Calculated properties

Crystal & Symmetry & Functional & Result \\
\hline
Li6TeS2 & P3112 & DFT-HSE06 & volume 17.6 Å^3/atom \\
Th2SiC(01-18) surface & R-3m & r2SCAN+rVV10 & work function φ 2.86 eV \\